Relaxed structures from a DFT study of Co on Ga's site in Ga3AlAs4 (P-43m)

They can include metastable forms and reference structures, such as a clean host or a free molecule. Learned potentials proposed many of the starting structures, and made any amorphous part.

A periodic cell (Al6As24CoGa17, atomic moments summing to 1.8 μB), relaxed in r2SCAN with forces of up to 0.17 eV/Å left:
48
Lattice="-5.6712 -5.6712 5.6712 -5.6712 5.6712 5.6712 -5.6712 0 -11.3425" pbc="T T T"
As -7.079 -1.39 -9.919
Ga -8.481 0.058 -8.512
As -9.887 -1.405 -7.096
As -7.061 1.542 -7.117
As -9.943 4.267 -7.055
Ga -8.472 -2.849 -5.701
Al -5.659 0.058 -5.695
Al -11.345 -5.613 -5.648
Al -11.338 -0.055 -5.649
Ga -8.538 2.83 -5.644
As -7.071 -1.405 -4.29
As -9.952 -4.13 -4.219
As -12.728 -1.539 -4.22
As -9.945 1.391 -4.237
Co -11.341 -2.836 -2.833
Ga -14.155 -0.058 -2.832
Ga -8.529 -0.06 -2.844
Ga -2.83 -0.003 -2.836
Ga -11.341 2.848 -2.835
Ga -5.699 2.831 -2.836
As -7.07 -4.244 -1.41
As -9.962 -1.537 -1.441
As -4.245 -1.422 -1.416
As -12.736 1.39 -1.436
As -7.114 1.388 -1.427
As -9.927 4.281 -1.424
Ga -8.481 -2.836 0.02
Al -11.344 -0.052 -0.017
Al -5.673 -0.002 -0.003
Ga -8.51 2.84 -0.016
As -9.917 -4.241 1.429
As -12.794 -1.405 1.43
As -7.073 -1.413 1.428
As -9.921 1.398 1.389
As -4.267 1.428 1.409
As -7.089 4.246 1.418
Ga -5.641 -2.838 2.834
Ga -8.506 0.002 2.835
Ga -14.198 0.059 2.836
Ga -11.329 2.836 2.816
Ga -5.678 2.832 2.857
As -7.088 -4.24 4.244
As -9.939 -1.415 4.242
As -7.087 1.395 4.283
Ga -8.527 -2.834 5.648
Al -11.336 -0.001 5.675
Ga -8.497 2.84 5.686
As -9.896 1.393 7.098

A periodic cell (Al6As24CoGa17, atomic moments summing to 3.2 μB), relaxed in r2SCAN with forces of up to 0.13 eV/Å left:
48
Lattice="-5.6712 -5.6712 5.6712 -5.6712 5.6712 5.6712 -5.6712 0 -11.3425" pbc="T T T"
Ga -8.496 0.002 -8.512
As -7.068 1.466 -7.143
Al -11.339 -5.651 -5.653
Ga -8.515 -2.84 -5.671
Al -5.672 0.021 -5.69
Ga -8.497 2.83 -5.673
Al -11.34 -0.024 -5.648
As -7.093 -1.404 -4.269
As -9.923 1.416 -4.256
As -4.255 1.42 -4.252
As -9.948 -4.201 -4.196
As -12.732 -1.474 -4.198
Co -11.34 -2.845 -2.831
Ga -14.166 -0.005 -2.838
Ga -8.513 -0.004 -2.834
Ga -2.833 0.002 -2.836
Ga -11.339 2.837 -2.835
As -9.949 -1.468 -1.468
As -15.589 -1.403 -1.402
As -4.253 -1.42 -1.423
As -12.759 1.419 -1.414
As -7.089 1.415 -1.415
As -9.925 4.253 -1.411
Ga -8.51 -2.836 -0.007
Al -11.344 -0.022 -0.021
Al -5.666 0.001 -0.001
Ga -8.503 2.835 0.002
As -12.762 -1.412 1.421
As -7.09 -1.412 1.411
As -9.923 1.404 1.403
As -4.255 1.421 1.421
As -7.084 4.251 1.424
Ga -11.342 -2.833 2.84
Ga -5.665 -2.834 2.828
Ga -14.186 0.005 2.839
Ga -8.505 0 2.836
Ga -11.343 2.838 2.818
Ga -5.665 2.837 2.853
As -7.081 -4.25 4.251
As -9.92 -1.412 4.261
As -4.25 -1.412 4.251
As -12.754 1.422 4.25
As -7.084 1.402 4.267
Ga -8.498 -2.836 5.677
Al -11.344 0.003 5.673
Ga -8.504 2.835 5.667
As -9.917 1.415 7.085
As -7.083 4.251 7.084

A periodic cell (Al6As24CoGa17, charge +2), relaxed in r2SCAN:
48
Lattice="-5.6712 -5.6712 5.6712 -5.6712 5.6712 5.6712 -5.6712 0 -11.3425" pbc="T T T"
As -7.027 1.525 -7.186
As -9.947 4.281 -7.048
Ga -8.522 -2.788 -5.68
Al -11.317 -0.011 -5.658
Al -5.633 0.034 -5.699
Ga -8.511 2.876 -5.66
As -7.089 -1.391 -4.284
As -9.93 1.423 -4.258
As -10.022 -4.132 -4.14
As -12.681 -1.522 -4.145
Ga -8.506 0.005 -2.881
Co -11.36 -2.826 -2.825
Ga -14.191 -0.001 -2.784
Ga -2.849 -0.01 -2.837
Ga -5.686 2.834 -2.816
Ga -11.353 2.856 -2.833
As -10.023 -1.52 -1.523
As -4.264 -1.424 -1.426
As -12.776 1.429 -1.404
As -7.116 1.401 -1.416
As -9.924 4.252 -1.41
Ga -8.508 -2.882 -0.008
Al -11.387 -0.012 -0.012
Al -5.685 -0.013 -0.012
Al -0.061 0.037 0.031
Ga -8.501 2.829 0.013
As -9.937 -4.24 1.428
As -12.779 -1.395 1.436
As -7.112 -1.421 1.395
As -1.438 -1.422 1.414
As -9.919 1.386 1.392
As -4.291 1.424 1.425
As -7.093 4.249 1.432
Ga -5.668 -2.844 2.81
Ga -8.516 -0.02 2.833
Ga -2.833 0.019 2.79
Ga -11.335 2.832 2.798
Ga -14.198 0.024 2.884
Ga -5.693 2.833 2.873
As -7.095 -4.24 4.24
As -4.26 -1.399 4.24
As -12.737 1.425 4.249
As -9.918 -1.42 4.274
As -7.106 1.383 4.276
Ga -8.522 -2.882 5.676
Al -11.346 -0.014 5.685
Ga -8.528 2.822 5.656
As -9.908 1.394 7.086

A periodic cell (Al6As24CoGa17, charge +2, atomic moments summing to 1.7 μB), relaxed in r2SCAN with forces of up to 0.21 eV/Å left:
48
Lattice="-5.6712 -5.6712 5.6712 -5.6712 5.6712 5.6712 -5.6712 0 -11.3425" pbc="T T T"
As -7.081 -1.398 -9.911
As -9.906 -1.403 -7.087
As -7.071 1.578 -7.142
Ga -8.463 -2.827 -5.696
Al -5.637 0.048 -5.71
Al -11.366 -5.621 -5.631
Al -11.312 -0.041 -5.63
Ga -8.546 2.85 -5.649
As -7.064 -1.385 -4.298
As -9.94 -4.097 -4.192
As -9.931 1.421 -4.243
As -12.697 -1.514 -4.146
Ga -8.51 -0.03 -2.877
Co -11.342 -2.887 -2.836
Ga -14.175 -0.028 -2.798
Ga -2.826 -0.016 -2.836
Ga -11.339 2.844 -2.835
Ga -5.679 2.822 -2.82
As -9.996 -1.515 -1.513
As -15.623 -1.384 -1.375
As -4.245 -1.427 -1.423
As -12.75 1.422 -1.429
As -7.113 1.393 -1.425
As -9.925 4.273 -1.431
Ga -8.499 -2.864 -0.019
Al -11.372 -0.04 -0.037
Al -5.674 -0.01 -0.008
Ga -8.511 2.831 -0.014
As -9.919 -4.233 1.421
As -12.772 -1.406 1.423
As -7.098 -1.419 1.398
As -9.914 1.38 1.38
As -4.274 1.426 1.428
As -7.086 4.241 1.421
Ga -5.655 -2.841 2.819
Ga -14.172 0.014 2.848
Ga -8.508 -0.018 2.836
Ga -2.835 0.015 2.816
Ga -11.321 2.828 2.799
Ga -5.689 2.824 2.872
As -12.735 1.428 4.241
As -7.085 -4.227 4.253
As -9.916 -1.419 4.272
As -7.095 1.376 4.289
Ga -8.51 -2.861 5.688
Al -11.337 -0.006 5.679
Ga -8.496 2.832 5.682
As -9.897 1.4 7.096

A periodic cell (Al6As24CoGa17, charge +2, atomic moments summing to 3.1 μB), relaxed in r2SCAN with forces of up to 0.15 eV/Å left:
48
Lattice="-5.6712 -5.6712 5.6712 -5.6712 5.6712 5.6712 -5.6712 0 -11.3425" pbc="T T T"
As -7.074 -1.398 -9.913
As -9.892 -1.402 -7.094
As -7.04 1.554 -7.128
Ga -8.456 -2.838 -5.711
Al -11.331 -0.05 -5.652
Al -5.63 0.038 -5.684
Ga -8.554 2.844 -5.638
As -7.06 -1.404 -4.284
As -9.968 -4.118 -4.193
As -12.723 -1.522 -4.195
As -9.939 1.386 -4.241
Ga -8.508 -0.048 -2.857
Co -11.343 -2.844 -2.835
Ga -14.18 -0.044 -2.824
Ga -2.825 -0.006 -2.836
Ga -11.334 2.838 -2.84
Ga -5.697 2.826 -2.828
As -9.969 -1.521 -1.46
As -7.066 -4.232 -1.42
As -4.238 -1.416 -1.414
As -12.742 1.393 -1.436
As -7.109 1.391 -1.422
As -9.929 4.269 -1.427
Ga -8.475 -2.84 0.016
Al -11.357 -0.049 -0.018
Al -5.671 -0.005 -0.001
Ga -8.509 2.831 -0.016
As -9.916 -4.224 1.428
As -12.79 -1.403 1.43
As -7.074 -1.413 1.421
As -9.914 1.389 1.385
As -4.267 1.44 1.421
As -7.091 4.248 1.413
Ga -5.643 -2.837 2.825
Ga -8.51 -0.015 2.836
Ga -2.823 0.033 2.807
Ga -11.305 2.824 2.818
Ga -14.181 0.031 2.863
Ga -5.703 2.821 2.857
As -7.088 -4.218 4.246
As -9.941 -1.416 4.248
As -7.1 1.387 4.282
As -4.285 4.275 4.283
Ga -8.536 -2.835 5.649
Al -5.698 -5.624 5.687
Al -11.34 -0.002 5.671
Ga -8.499 2.835 5.685
As -9.903 1.399 7.093

A periodic cell (Al6As24CoGa17, charge -2, atomic moments summing to 1.8 μB), relaxed in r2SCAN with forces of up to 0.17 eV/Å left:
48
Lattice="-5.6712 -5.6712 5.6712 -5.6712 5.6712 5.6712 -5.6712 0 -11.3425" pbc="T T T"
As -7.077 -1.391 -9.922
Ga -8.487 0.021 -8.453
As -9.924 -1.418 -7.07
As -7.062 1.469 -7.105
Ga -8.506 -2.886 -5.672
Al -5.718 0.022 -5.676
Ga -8.502 2.784 -5.674
Al -11.373 -0.032 -5.629
As -7.108 -1.417 -4.253
As -9.943 -4.205 -4.241
As -12.644 -1.507 -4.166
As -9.934 1.409 -4.239
Ga -14.119 -0.047 -2.889
Co -11.337 -2.964 -2.84
Ga -5.692 -2.831 -2.838
Ga -8.563 -0.048 -2.783
Ga -2.834 0.019 -2.835
Ga -11.339 2.833 -2.836
As -10.038 -1.507 -1.504
As -7.108 -4.247 -1.413
As -15.573 -1.418 -1.419
As -4.257 -1.408 -1.416
As -12.744 1.409 -1.433
As -7.095 1.422 -1.424
As -9.932 4.281 -1.42
Ga -8.559 -2.775 -0.042
Al -16.964 0.02 0.005
Al -11.308 -0.032 -0.041
Al -5.669 0.024 0.009
Ga -8.513 2.852 -0.01
As -9.925 -4.249 1.409
As -12.756 -1.419 1.4
As -7.091 -1.408 1.411
As -9.931 1.425 1.412
As -4.23 1.423 1.415
As -7.082 4.263 1.419
Ga -11.342 -2.825 2.828
Ga -5.667 -2.825 2.844
Ga -14.191 0.021 2.782
Ga -8.506 0.017 2.836
Ga -5.647 2.839 2.838
As -7.085 -4.249 4.264
As -9.92 -1.407 4.263
As -7.079 1.425 4.261
Ga -8.452 -2.775 5.713
Al -11.342 0.024 5.666
Ga -8.498 2.852 5.681
As -9.916 1.423 7.096

A periodic cell (Al6As24CoGa17, charge -4), relaxed in r2SCAN:
48
Lattice="-5.6712 -5.6712 5.6712 -5.6712 5.6712 5.6712 -5.6712 0 -11.3425" pbc="T T T"
Ga -8.463 0.022 -8.404
As -6.938 1.514 -7.223
As -9.934 -1.446 -7.057
Ga -8.451 2.714 -5.756
Al -5.76 0.008 -5.709
Ga -8.578 -2.954 -5.611
Al -11.392 -0.065 -5.616
As -7.138 -1.433 -4.26
As -9.927 1.385 -4.265
As -4.272 1.4 -4.279
As -10.086 -4.16 -4.145
As -12.622 -1.559 -4.148
Co -11.348 -2.853 -2.852
Ga -5.725 -2.839 -2.842
Ga -8.596 -0.076 -2.764
Ga -2.852 0.009 -2.842
Ga -11.352 2.785 -2.85
As -10.086 -1.566 -1.544
As -7.141 -4.265 -1.432
As -15.568 -1.435 -1.43
As -4.283 -1.409 -1.416
As -12.771 1.387 -1.43
As -7.092 1.431 -1.43
As -9.948 4.263 -1.44
Ga -8.582 -2.767 -0.064
Al -11.309 -0.063 -0.073
Al -16.947 0.007 0.02
Al -5.682 0.034 0.02
Ga -8.526 2.855 -0.023
As -12.77 -1.448 1.363
As -7.106 -1.397 1.427
As -1.419 -1.408 1.42
As -9.957 1.429 1.398
As -4.219 1.406 1.417
As -7.085 4.261 1.407
Ga -14.238 0.021 2.716
Ga -11.35 -2.818 2.802
Ga -5.685 -2.822 2.849
Ga -8.524 0.045 2.83
Ga -5.643 2.829 2.826
As -9.932 -1.4 4.238
As -7.091 -4.273 4.26
As -7.079 1.425 4.259
Al -11.357 0.03 5.64
Ga -8.447 -2.772 5.717
Ga -8.51 2.852 5.676
As -9.943 1.429 7.083
Ga -8.441 -0.073 8.419

A periodic cell (Al6As24CoGa17, charge -3, atomic moments summing to 1.3 μB), relaxed in r2SCAN with forces of up to 0.10 eV/Å left:
48
Lattice="-5.6712 -5.6712 5.6712 -5.6712 5.6712 5.6712 -5.6712 0 -11.3425" pbc="T T T"
As -7.086 -1.403 -9.911
Ga -8.466 0.026 -8.416
As -6.975 1.506 -7.196
As -9.923 -1.432 -7.052
As -9.907 4.235 -7.104
Al -5.735 0.022 -5.707
Ga -8.47 2.745 -5.738
Ga -8.542 -2.92 -5.629
Al -11.374 -0.055 -5.606
As -7.124 -1.412 -4.257
As -4.256 1.407 -4.28
As -10.014 -4.226 -4.217
As -9.92 1.402 -4.249
As -12.639 -1.536 -4.14
Co -11.241 -2.859 -2.823
Ga -5.7 -2.808 -2.828
Ga -8.556 -0.041 -2.772
Ga -2.837 0.014 -2.836
Ga -11.339 2.808 -2.835
As -10.015 -1.465 -1.455
As -7.128 -4.249 -1.433
As -4.264 -1.393 -1.4
As -12.771 1.401 -1.433
As -7.086 1.447 -1.422
As -9.929 4.275 -1.427
Ga -8.547 -2.777 -0.036
Al -16.967 -0.01 0.002
Al -11.318 -0.01 -0.03
Al -5.678 0.034 0.019
Ga -8.524 2.852 -0.002
As -12.757 -1.439 1.374
As -7.086 -1.403 1.433
As -9.95 1.441 1.432
As -4.223 1.401 1.42
As -7.08 4.269 1.408
Ga -14.206 0.013 2.743
Ga -11.334 -2.818 2.811
Ga -8.512 0.031 2.841
Ga -5.642 2.827 2.824
Ga -5.671 -2.825 2.862
As -7.095 -4.258 4.275
As -9.929 -1.399 4.254
As -7.065 1.414 4.266
Ga -8.457 -2.769 5.729
Al -11.35 0.039 5.652
Ga -8.494 2.852 5.677
As -9.929 1.437 7.09
Ga -8.457 -0.063 8.435

A periodic cell (Al6As24CoGa17, charge -1, atomic moments summing to 2.6 μB), relaxed in r2SCAN with forces of up to 0.13 eV/Å left:
48
Lattice="-5.6712 -5.6712 5.6712 -5.6712 5.6712 5.6712 -5.6712 0 -11.3425" pbc="T T T"
As -7.083 -1.411 -9.924
Ga -8.486 0.012 -8.478
As -9.921 -1.417 -7.08
As -7.038 1.452 -7.131
Al -11.318 -5.66 -5.658
Ga -8.525 -2.868 -5.653
Al -11.355 -0.017 -5.652
Al -5.693 0.011 -5.682
Ga -8.485 2.803 -5.69
As -7.098 -1.416 -4.258
As -9.922 1.414 -4.255
As -4.253 1.417 -4.258
As -9.974 -4.217 -4.209
As -12.71 -1.46 -4.213
Ga -14.152 -0.019 -2.857
Co -11.342 -2.836 -2.834
Ga -5.684 -2.833 -2.839
Ga -8.528 -0.02 -2.816
Ga -2.833 0.008 -2.836
Ga -11.34 2.831 -2.835
As -9.971 -1.46 -1.457
As -7.095 -4.256 -1.417
As -15.582 -1.414 -1.411
As -4.254 -1.416 -1.419
As -12.759 1.414 -1.414
As -7.087 1.416 -1.418
As -9.926 4.261 -1.417
Ga -8.526 -2.814 -0.019
Al -11.325 -0.016 -0.019
Al -5.668 0.005 0.005
Ga -8.507 2.84 -0.006
As -12.76 -1.416 1.408
As -7.089 -1.416 1.417
As -9.927 1.421 1.414
As -4.244 1.414 1.417
As -7.083 4.253 1.42
Ga -11.343 -2.831 2.829
Ga -5.665 -2.833 2.841
Ga -14.196 0.012 2.806
Ga -8.505 0.008 2.835
Ga -5.653 2.838 2.84
As -7.085 -4.253 4.259
As -9.921 -1.414 4.256
As -7.08 1.419 4.256
Ga -8.485 -2.813 5.69
Al -11.343 0.005 5.668
Ga -8.5 2.84 5.673
As -9.92 1.417 7.087

A periodic cell (Al6As24CoGa17, charge +1, atomic moments summing to 1.1 μB), relaxed in r2SCAN with forces of up to 0.23 eV/Å left:
48
Lattice="-5.6712 -5.6712 5.6712 -5.6712 5.6712 5.6712 -5.6712 0 -11.3425" pbc="T T T"
As -7.076 -1.396 -9.923
As -9.898 -1.409 -7.1
As -7.063 1.55 -7.142
As -9.932 4.272 -7.048
Ga -8.475 -2.839 -5.71
Al -5.644 0.05 -5.707
Al -11.348 -5.619 -5.642
Al -11.306 -0.042 -5.646
Ga -8.52 2.847 -5.646
As -7.074 -1.402 -4.305
As -9.927 1.414 -4.25
As -9.935 -4.127 -4.199
As -12.684 -1.521 -4.154
Ga -8.509 -0.033 -2.878
Co -11.334 -2.881 -2.839
Ga -14.165 -0.032 -2.806
Ga -2.822 -0.012 -2.842
Ga -11.335 2.848 -2.84
Ga -5.674 2.828 -2.824
As -9.996 -1.521 -1.511
As -4.244 -1.43 -1.43
As -12.74 1.41 -1.433
As -7.11 1.39 -1.432
As -9.92 4.272 -1.427
Ga -8.495 -2.879 -0.018
Al -11.362 -0.039 -0.03
Al -5.671 -0.011 -0.017
Ga -8.499 2.833 -0.012
As -9.918 -4.248 1.424
As -12.766 -1.41 1.426
As -7.092 -1.425 1.394
As -9.911 1.383 1.382
As -4.275 1.412 1.418
As -7.076 4.239 1.42
Ga -5.649 -2.844 2.818
Ga -14.176 0.025 2.843
Ga -8.497 -0.014 2.829
Ga -2.816 0.034 2.817
Ga -11.328 2.833 2.793
Ga -5.67 2.832 2.868
As -7.077 -4.245 4.245
As -12.726 1.414 4.241
As -9.904 -1.423 4.269
As -7.081 1.38 4.282
Ga -8.502 -2.876 5.682
Al -11.326 -0.007 5.679
Ga -8.492 2.834 5.669
As -9.887 1.396 7.091

A periodic cell (Al6As24CoGa17, charge +1, atomic moments summing to 2.5 μB), relaxed in r2SCAN with forces of up to 0.14 eV/Å left:
48
Lattice="-5.6712 -5.6712 5.6712 -5.6712 5.6712 5.6712 -5.6712 0 -11.3425" pbc="T T T"
As -7.073 -1.397 -9.915
Ga -8.48 0.047 -8.524
As -9.886 -1.393 -7.092
As -7.052 1.571 -7.104
As -9.949 4.273 -7.062
Al -11.357 -5.624 -5.652
Ga -8.457 -2.831 -5.706
Al -5.645 0.045 -5.691
Al -11.332 -0.049 -5.644
Ga -8.553 2.847 -5.641
As -7.065 -1.399 -4.284
As -9.958 -4.102 -4.23
As -12.729 -1.54 -4.22
As -9.937 1.395 -4.237
Co -11.34 -2.847 -2.836
Ga -14.161 -0.05 -2.829
Ga -8.523 -0.053 -2.849
Ga -2.826 -0.014 -2.837
Ga -11.339 2.837 -2.836
Ga -5.704 2.828 -2.834
As -7.074 -4.236 -1.417
As -9.964 -1.54 -1.438
As -4.24 -1.425 -1.414
As -12.743 1.396 -1.437
As -7.109 1.384 -1.416
As -9.932 4.273 -1.427
Ga -8.475 -2.836 0.023
Al -11.353 -0.047 -0.022
Al -5.667 -0.012 0.004
Ga -8.515 2.83 -0.018
As -9.918 -4.231 1.428
As -12.794 -1.396 1.428
As -7.072 -1.417 1.43
As -9.92 1.389 1.388
As -4.263 1.435 1.417
As -7.091 4.241 1.413
Ga -5.634 -2.837 2.832
Ga -14.198 0.046 2.847
Ga -8.508 -0.007 2.836
Ga -11.319 2.83 2.817
Ga -5.69 2.825 2.857
As -7.087 -4.227 4.246
As -9.941 -1.418 4.241
As -7.093 1.386 4.283
Ga -8.534 -2.834 5.645
Al -11.342 -0.008 5.667
Ga -8.493 2.833 5.688
As -9.902 1.391 7.089

A periodic cell (Al6As24CoGa17, charge +1, atomic moments summing to 3.9 μB), relaxed in r2SCAN with forces of up to 0.17 eV/Å left:
48
Lattice="-5.6712 -5.6712 5.6712 -5.6712 5.6712 5.6712 -5.6712 0 -11.3425" pbc="T T T"
As -9.925 -1.414 -7.087
As -7.029 1.473 -7.137
Ga -8.499 -2.827 -5.67
Al -11.33 -0.01 -5.655
Al -5.651 -0.001 -5.678
Ga -8.507 2.844 -5.677
As -7.084 -1.406 -4.26
As -9.91 1.412 -4.255
As -12.754 4.246 -4.251
As -9.987 -4.187 -4.199
As -12.71 -1.463 -4.2
Co -11.344 -2.846 -2.831
Ga -14.174 -0.01 -2.836
Ga -8.506 -0.009 -2.834
Ga -2.831 -0.004 -2.837
Ga -11.335 2.826 -2.839
Ga -5.674 2.833 -2.824
As -9.972 -1.458 -1.466
As -7.082 -4.243 -1.432
As -15.6 -1.404 -1.409
As -4.252 -1.413 -1.418
As -12.768 1.418 -1.418
As -7.088 1.411 -1.408
As -9.921 4.247 -1.421
Ga -8.508 -2.835 -0.011
Al -11.354 -0.008 -0.013
Al -5.667 -0.002 0.006
Al -0.014 0.005 0.007
Ga -8.503 2.83 0.003
As -9.926 -4.238 1.418
As -12.758 -1.412 1.42
As -7.092 -1.414 1.412
As -9.92 1.401 1.405
As -4.253 1.425 1.434
As -7.084 4.255 1.418
Ga -5.662 -2.838 2.823
Ga -14.183 -0.001 2.839
Ga -8.506 -0.003 2.837
Ga -2.827 -0.01 2.828
Ga -11.326 2.835 2.821
Ga -5.682 2.833 2.85
As -7.084 -4.236 4.253
As -9.919 -1.412 4.261
As -7.089 1.401 4.266
Ga -8.504 -2.837 5.679
Al -11.347 0 5.666
Ga -8.508 2.832 5.666
As -9.919 1.411 7.08

A periodic cell (Al12As48CoGa35, atomic moments summing to 1.9 μB), relaxed in r2SCAN:
96
Lattice="5.6712 11.3425 5.6712 5.6712 5.6712 -11.3425 -5.6712 11.3425 -5.6712" pbc="T T T"
As 1.354 18.446 -15.541
Ga 2.833 11.355 -14.175
Ga -0.001 14.189 -14.178
Ga 2.82 17.031 -14.188
As 1.422 15.596 -12.76
As 4.249 18.43 -12.755
As 4.252 24.099 -12.758
Al 0 17.024 -11.356
Ga 2.819 19.878 -11.359
Al 5.675 5.683 -11.329
Ga 2.857 8.538 -11.325
Al 5.648 11.329 -11.316
Al 0.004 11.351 -11.345
Ga 2.837 14.177 -11.342
Al 5.669 17.014 -11.342
Al 5.668 22.688 -11.336
As 4.306 9.867 -9.869
As 1.417 12.76 -9.919
As 7.086 12.751 -9.923
As -1.424 15.603 -9.928
As 4.254 15.595 -9.924
As 1.42 18.431 -9.933
As 4.252 21.271 -9.925
Ga 2.854 5.694 -8.504
Co 5.675 8.498 -8.504
Ga 2.865 11.334 -8.531
Ga 8.482 11.329 -8.477
Ga -2.837 11.351 -8.505
Ga -0.008 14.183 -8.503
Ga 5.674 14.171 -8.505
Ga 2.837 17.017 -8.506
Ga 8.505 17.018 -8.504
Ga 0.006 19.844 -8.506
Ga 5.673 19.856 -8.503
Ga 2.839 22.696 -8.51
As 4.314 7.107 -7.14
As 1.426 9.931 -7.107
As 7.034 9.87 -7.135
As -1.434 12.766 -7.067
As 4.258 12.756 -7.086
As 1.416 15.597 -7.089
As 7.089 15.595 -7.089
As 4.259 18.431 -7.085
As 9.922 18.432 -7.083
As 1.421 21.273 -7.092
As 7.091 21.275 -7.088
As 4.254 24.112 -7.086
Ga 2.831 2.842 -5.673
Al 0.006 5.678 -5.671
Ga -2.837 8.514 -5.673
Ga 2.874 8.518 -5.707
Al 0.005 11.341 -5.674
Al 5.697 11.329 -5.694
Ga 2.839 14.177 -5.671
Ga 8.509 14.175 -5.668
Al -0.008 16.999 -5.661
Al 5.678 17.014 -5.669
Ga 2.834 19.848 -5.67
Ga -2.875 14.181 -5.636
As 1.439 7.097 -4.271
As -1.418 9.932 -4.259
As 4.27 9.929 -4.259
As 1.418 12.758 -4.256
As 7.082 12.759 -4.262
As 4.258 15.6 -4.254
As 9.919 15.6 -4.258
As 1.409 18.427 -4.258
As 7.092 18.438 -4.262
As 4.251 21.28 -4.261
As -1.431 15.592 -4.234
Ga 2.836 5.675 -2.831
Ga 0.007 8.516 -2.843
Ga 2.843 11.34 -2.837
Ga 0.002 14.174 -2.825
Ga 5.677 14.178 -2.836
Ga 2.836 17.017 -2.834
Ga -0.001 19.848 -2.828
Ga 5.669 19.851 -2.842
As 1.399 4.261 -1.411
As -1.404 7.086 -1.415
As 4.257 7.083 -1.409
As 1.42 9.925 -1.415
As 4.257 12.759 -1.415
As 1.418 15.605 -1.414
As 7.091 15.609 -1.424
As 4.258 18.433 -1.417
As 1.414 21.279 -1.418
Ga 2.836 8.5 0.007
Al 5.672 11.336 -0.001
Ga 2.839 14.182 0.002
As 4.251 9.926 1.423
As 1.413 12.764 1.413
As 7.079 12.761 1.414
As 4.252 15.61 1.417
As 1.415 18.441 1.412
Ga 5.665 14.179 2.836

A periodic cell (Al12As48CoGa35, charge -2, atomic moments summing to 1.8 μB), relaxed in r2SCAN:
96
Lattice="5.6712 11.3425 5.6712 5.6712 5.6712 -11.3425 -5.6712 11.3425 -5.6712" pbc="T T T"
As 1.334 18.496 -15.5
Ga 2.838 11.352 -14.166
Ga 0.007 14.198 -14.172
As 1.424 15.62 -12.762
As 4.234 18.432 -12.757
As 4.249 24.099 -12.76
Ga 2.826 14.18 -11.354
Al -0.041 17.027 -11.367
Ga 2.791 19.906 -11.385
Ga 2.857 8.547 -11.326
Al 0.011 11.347 -11.339
Al 5.642 11.326 -11.331
Ga -2.833 14.18 -11.336
Al 5.667 22.691 -11.333
As 1.412 18.432 -9.952
As 4.257 9.938 -9.93
As 7.081 12.748 -9.924
As 1.408 12.777 -9.919
As -1.42 15.599 -9.915
As 4.25 15.603 -9.928
As 7.083 18.428 -9.923
As 4.251 21.269 -9.928
Co 5.593 8.561 -8.575
Ga 0.023 8.501 -8.513
Ga -2.822 11.343 -8.498
Ga 2.852 11.328 -8.547
Ga -0.019 14.169 -8.503
Ga 5.671 14.171 -8.506
Ga 2.821 17.026 -8.516
Ga 0 19.84 -8.523
Ga 5.667 19.863 -8.508
Ga 2.845 22.696 -8.512
Ga 2.887 5.708 -8.443
Ga 8.456 11.296 -8.449
As 6.999 9.843 -7.166
As 4.36 7.144 -7.147
As 1.45 9.909 -7.096
As 4.258 12.747 -7.091
As -1.407 12.752 -7.068
As 1.413 15.595 -7.091
As 7.091 15.603 -7.087
As 4.263 18.425 -7.086
As 9.939 18.429 -7.058
As 1.416 21.276 -7.096
As 7.081 21.272 -7.097
As 4.264 24.107 -7.084
Al 0.006 5.663 -5.659
Ga 2.89 8.436 -5.712
Ga -2.822 8.509 -5.668
Al 0.022 11.313 -5.687
Al 5.714 11.298 -5.71
Ga 2.839 14.165 -5.678
Ga 8.523 14.185 -5.657
Al -0.014 16.995 -5.663
Al 5.69 17.021 -5.654
Ga 2.837 19.848 -5.676
Al -5.614 11.368 -5.624
Ga -2.878 14.106 -5.613
As 1.428 7.081 -4.254
As -1.402 9.929 -4.26
As 4.254 9.926 -4.27
As 1.407 12.759 -4.256
As 7.08 12.757 -4.268
As -1.443 15.599 -4.25
As 4.254 15.597 -4.256
As 9.928 15.616 -4.25
As 1.409 18.43 -4.262
As 7.118 18.43 -4.251
As 4.257 21.268 -4.259
Ga 0.003 8.496 -2.855
Ga -2.863 11.373 -2.894
Ga -0.002 2.833 -2.813
Ga 2.825 5.652 -2.821
Ga 2.838 11.331 -2.844
Ga -0.024 14.175 -2.834
Ga 5.681 14.174 -2.834
Ga 2.84 17.017 -2.834
Ga 0.003 19.844 -2.82
As 1.419 4.241 -1.392
As -1.401 7.101 -1.419
As 4.257 7.087 -1.415
As 1.413 9.922 -1.42
As 4.253 12.759 -1.417
As 1.411 15.604 -1.419
As 7.088 15.6 -1.416
As 4.266 18.429 -1.416
As 1.422 21.271 -1.416
Ga 2.827 8.495 0.011
Al -0.011 11.349 -0.012
Al 5.673 11.34 0.005
Ga 2.831 14.178 0.003
As 4.255 9.926 1.42
As 7.086 12.761 1.421
As 4.249 15.597 1.423
As 1.418 18.437 1.418
Ga 2.851 11.355 2.853
